DFT results

When GaAs0.8125P0.0625Sb0.125/Ge on GaAs(110) is calculated with HSE06 + SOC, the band offset VBM(GaAs0.8125P0.0625Sb0.125) − VBM(Ge) is -0.391 eV, the calculated band gap of GaAs0.8125P0.0625Sb0.125 is 1.129 eV and the calculated band gap of Ge is 0.711 eV.
We ran HSE06 + SOC on In0.1875Al0.5Ga0.3125N/Al0.0625Ga0.9375N on GaN(10−10) (remark: this method failed a lab check: barrier for holes) and found that its band offset VBM(In0.1875Al0.5Ga0.3125N) − VBM(Al0.0625Ga0.9375N) is -0.138 eV.
When the Bi0.5La0.5ScO3/BaGe0.75Ti0.25O3 heterojunction, coherently strained to (001)-oriented BaGe0.75Ti0.25O3 is calculated with a dielectric-dependent hybrid + SOC, the band offset VBM(La0.5Bi0.5ScO3) − VBM(BaTi0.25Ge0.75O3) is 1.121 eV, the calculated band gap of Bi0.5La0.5ScO3 is 3.770 eV and the calculated band gap of BaGe0.75Ti0.25O3 is 3.231 eV.
When the Pb0.5Sr0.5SnO3/Pb0.5Ba0.5ZrO3 heterojunction, coherently strained to (001)-oriented LaInO3 is calculated with a dielectric-dependent hybrid + SOC, the band offset VBM(Sr0.5Pb0.5SnO3) − VBM(Ba0.5Pb0.5ZrO3) is -0.092 eV, the calculated band gap of Pb0.5Sr0.5SnO3 is 3.114 eV and the calculated band gap of Pb0.5Ba0.5ZrO3 is 4.286 eV.
When the Sr0.5Ba0.5TiO3/PbHf0.75Zr0.25O3 heterojunction, coherently strained to (001)-oriented PrScO3 is calculated with a dielectric-dependent hybrid + SOC, the band offset VBM(Ba0.5Sr0.5TiO3) − VBM(PbZr0.25Hf0.75O3) is -0.397 eV, the calculated band gap of Sr0.5Ba0.5TiO3 is 3.161 eV and the calculated band gap of PbHf0.75Zr0.25O3 is 2.941 eV.
When the PbHfO3/PbTi0.75Zr0.25O3 heterojunction, coherently strained to (001)-oriented KNbO3 is calculated with a dielectric-dependent hybrid + SOC, the band offset VBM(PbHfO3) − VBM(PbZr0.25Ti0.75O3) is -0.177 eV, the calculated band gap of PbHfO3 is 3.058 eV and the calculated band gap of PbTi0.75Zr0.25O3 is 2.476 eV.
When the β-AlGa0.75In0.25O3/β-Ga1.25Al0.75O3 heterojunction, coherently strained to (−201)-oriented β-Ga1.25Al0.75O3 is calculated with a dielectric-dependent hybrid + SOC (remark: this method failed a lab check: barrier for holes), the band offset VBM(β-AlGa0.75In0.25O3) − VBM(β-Ga1.25Al0.75O3) is 0.121 eV.
When the β-Ga0.5Al1.5O3/β-Ga2O3 heterojunction, coherently strained to (010)-oriented β-AlGaO3 is calculated with a dielectric-dependent hybrid + SOC (remark: this method failed a lab check: barrier for holes), the band offset VBM(β-Ga0.5Al1.5O3) − VBM(β-Ga2O3) is -0.145 eV.
We ran a dielectric-dependent hybrid + SOC on the β-Ga1.5Al0.5O3/β-AlGaO3 heterojunction, coherently strained to (010)-oriented β-Ga2O3 (remark: this method failed a lab check: barrier for holes) and found that its band offset VBM(β-Ga1.5Al0.5O3) − VBM(β-AlGaO3) is 0.078 eV.
When β-Ga2O3/β-AlGaO3 on β-AlIn0.25Ga0.75O3(−201) is calculated with a dielectric-dependent hybrid + SOC (remark: this method failed a lab check: barrier for holes), the band offset VBM(β-Ga2O3) − VBM(β-AlGaO3) is 0.164 eV.
We ran HSE06 + SOC on the InP0.9375As0.0625/MgSe heterojunction, coherently strained to (110)-oriented InP and found that its band offset VBM(InAs0.0625P0.9375) − VBM(MgSe) is 1.435 eV, its calculated band gap of InP0.9375As0.0625 is 1.313 eV and its calculated band gap of MgSe is 3.533 eV.
We ran HSE06 + SOC on the ZnTe0.5S0.5/AlAs0.0625P0.75Sb0.1875 heterojunction, coherently strained to (110)-oriented Ge and found that its band offset VBM(ZnS0.5Te0.5) − VBM(AlAs0.0625P0.75Sb0.1875) is -0.169 eV, its calculated band gap of ZnTe0.5S0.5 is 2.200 eV and its calculated band gap of AlAs0.0625P0.75Sb0.1875 is 1.597 eV.
When the MgSe/In0.125Al0.875As0.8125Sb0.1875 heterojunction, coherently strained to (110)-oriented InP is calculated with HSE06 + SOC, the band offset VBM(MgSe) − VBM(In0.125Al0.875As0.8125Sb0.1875) is -1.849 eV, the calculated band gap of MgSe is 3.533 eV and the calculated band gap of In0.125Al0.875As0.8125Sb0.1875 is 1.712 eV.
When the Pb0.5Ba0.5TiO3/NaTaO3 heterojunction, coherently strained to (001)-oriented SrTiO3 is calculated with a dielectric-dependent hybrid + SOC, the band offset VBM(Ba0.5Pb0.5TiO3) − VBM(NaTaO3) is 1.387 eV, the calculated band gap of Pb0.5Ba0.5TiO3 is 2.465 eV and the calculated band gap of NaTaO3 is 4.452 eV.
We ran a dielectric-dependent hybrid + SOC on the β-Ga1.5Al0.5O3/β-Al1.25In0.5Ga0.25O3 heterojunction, coherently strained to (010)-oriented β-Ga2O3 (remark: this method failed a lab check: barrier for holes) and found that its band offset VBM(β-Ga1.5Al0.5O3) − VBM(β-Al1.25In0.5Ga0.25O3) is 0.213 eV.
We ran HSE06 + SOC on InP/Hg0.4375Zn0.5625Se on InP(110) and found that its band offset VBM(InP) − VBM(Hg0.4375Zn0.5625Se) is 0.070 eV, its calculated band gap of InP is 1.384 eV and its calculated band gap of Hg0.4375Zn0.5625Se is 0.981 eV.
We ran a dielectric-dependent hybrid + SOC on the BiSc0.5Al0.5O3/Ba0.5Ca0.5Hf0.25Ti0.75O3 heterojunction, coherently strained to (001)-oriented BiSc0.5Al0.5O3 and found that its band offset VBM(BiAl0.5Sc0.5O3) − VBM(Ba0.5Ca0.5Hf0.25Ti0.75O3) is 1.260 eV, its calculated band gap of BiSc0.5Al0.5O3 is 3.158 eV and its calculated band gap of Ba0.5Ca0.5Hf0.25Ti0.75O3 is 3.617 eV.
When β-Ga2O3/β-In0.25Ga1.75O3 on β-In0.25Ga1.75O3(−201) is calculated with a dielectric-dependent hybrid + SOC (remark: this method failed a lab check: barrier for holes), the band offset VBM(β-Ga2O3) − VBM(β-In0.25Ga1.75O3) is -0.057 eV.
We ran a dielectric-dependent hybrid + SOC on the La0.5Bi0.5Ga0.75In0.25O3/KTaO3 heterojunction, coherently strained to (001)-oriented La0.5Bi0.5Ga0.75In0.25O3 and found that its band offset VBM(La0.5Bi0.5Ga0.75In0.25O3) − VBM(KTaO3) is 0.794 eV, its calculated band gap of La0.5Bi0.5Ga0.75In0.25O3 is 3.996 eV and its calculated band gap of KTaO3 is 3.820 eV.
When the CaSnO3/KNb0.5Ta0.5O3 heterojunction, coherently strained to (001)-oriented SrTiO3 is calculated with a dielectric-dependent hybrid + SOC, the band offset VBM(CaSnO3) − VBM(KTa0.5Nb0.5O3) is -0.635 eV, the calculated band gap of CaSnO3 is 5.189 eV and the calculated band gap of KNb0.5Ta0.5O3 is 3.378 eV.
When PbSn0.5Ti0.5O3/PbTiO3 on SrTiO3(001) is calculated with a dielectric-dependent hybrid + SOC, the band offset VBM(PbSn0.5Ti0.5O3) − VBM(PbTiO3) is -0.217 eV, the calculated band gap of PbSn0.5Ti0.5O3 is 3.077 eV and the calculated band gap of PbTiO3 is 2.410 eV.
We ran a dielectric-dependent hybrid + SOC on the Pb0.5Ba0.5TiO3/CaSnO3 heterojunction, coherently strained to (001)-oriented NaNbO3 and found that its band offset VBM(Ba0.5Pb0.5TiO3) − VBM(CaSnO3) is 1.921 eV, its calculated band gap of Pb0.5Ba0.5TiO3 is 2.420 eV and its calculated band gap of CaSnO3 is 5.270 eV.
We ran a dielectric-dependent hybrid + SOC on the β-AlGaO3/β-Al1.25In0.5Ga0.25O3 heterojunction, coherently strained to (010)-oriented β-Ga2O3 (remark: this method failed a lab check: barrier for holes) and found that its band offset VBM(β-AlGaO3) − VBM(β-Al1.25In0.5Ga0.25O3) is 0.156 eV.
When the In0.0625Al0.9375As0.6875P0.3125/Ge heterojunction, coherently strained to (110)-oriented Ge is calculated with HSE06 + SOC, the band offset VBM(In0.0625Al0.9375As0.6875P0.3125) − VBM(Ge) is -1.303 eV, the calculated band gap of In0.0625Al0.9375As0.6875P0.3125 is 2.000 eV and the calculated band gap of Ge is 0.716 eV.